Simulation summary

formula & space group & functional & remark & result \\
\hline
ordered Ga0.25Al0.25In0.5P0.25As0.75 & Pmm2, No. 25 & PET-OMAD-S (machine-learned potential) & - & min. optical phonon freq. at Γ (imag. as negative) 50.26 cm^-1 \\
MgPd$_2$Ga intermetallic & P4/mmm, tetragonal & SCAN & - & theoretical band-gap energy 0.00 eV \\
GeInSbSe & P3m1 & rev-vdW-DF2 & - & elastic stiffness constant C$_{44}$ 16.59 GPa; Poisson's ratio (Voigt–Reuss–Hill average) 0.254 \\
PdAl$_2$ intermetallic & P$\bar{6}$2m, hexagonal & r2SCAN & without LO-TO splitting & highest optical phonon frequency at Γ 365 cm^-1 \\